DFT results

Nb4GeSe8 in F-43m, (001) surface, 15.6 Å film; DFT-HSE06; calculated E_gap 0.0 eV
tetragonal Ba-Sr-Mg compound Ba₂SrMg in #123, substitutional Ca on the Mg site, on 1 of 8 sublattice sites; DFT-r2SCAN; substitutional energy 0.3 eV
tetragonal copper silicide Cu₈Si in #139; r2SCAN+D3(BJ)-ATM; near-Fermi-level density of states (DOS, window half-width ≈ 0.2 eV) 0.272 states/eV per atom
rhombohedral Mn-Fe compound Mn₃Fe₄ in #160, substitutional Ru on the Fe site (site 1 of 4), x_Ru = 25%; PBEsol+DMFT (remark: not the ground state); largest local d moment surviving at long times in the paramagnet 3.248 Bohr magnetons; highest instantaneous on-site magnetic moment of the d electrons 3.497 Bohr magnetons
Y3Au7Ga4 in P-1, neutral Y vacancy (site 1 of 2), 28-atom cell; DFT-r2SCAN; near-Fermi-level density of states (DOS, window half-width ≈ 0.4 eV) 0.433 states/eV per atom
tetragonal strontium copper zinc germanide SrCuZnGe₂ (100) in #129, 8.6 Å thick layer; DFT-r2SCAN; surface energy γ 0.9 J m⁻²
rhombohedral As1 P3 in #146; DFT (LDA); elastic stiffness c44 48.24 GPa; isotropic Poisson ratio (VRH) 0.302; polycrystalline longitudinal elastic wave velocity vl 4.620 km/s; polycrystalline transverse sound velocity 2.461 km/s; Debye characteristic temperature from elastic data 305.8 K
rhombohedral Ti-W-Al compound Ti₃W₃Al₂ (101̄0) in #155, 6.1 Å thick layer; HSEsol; work function Φ 4.1 eV
rhombohedral potassium sodium mercury arsenide K₂Na₂HgAs₂ (112̄0) in #166, 5.3 Å thick layer; r2SCAN+D3(BJ)-ATM; ionization potential 3.0 eV
corundum-type Ti₂O₃, substitutional Pb on the Ti site, on 1 of 16 sublattice sites; DFT-PBEsol; near-Fermi-level density of states (DOS, window half-width ≈ 0.4 eV) 0.541 states/eV per atom
triclinic ordered GaAs₀.₃₇₅Sb₀.₆₂₅ in #1, substitutional P on the Sb site (site 5 of 5), on 1 of 10 sublattice sites; N12; near-Fermi-level density of states (DOS, window half-width ≈ 0.4 eV) 0.047 states/eV per atom
tetragonal Ru-Rh-Co compound RuRh₂Co in #123; MACE-MPA-0 (machine-learned potential); elastic stiffness c44 181.7 GPa; isotropic Poisson ratio (VRH) 0.274; polycrystalline longitudinal elastic wave velocity vl 6.471 km/s; polycrystalline transverse sound velocity 3.612 km/s; Debye characteristic temperature from elastic data 502.8 K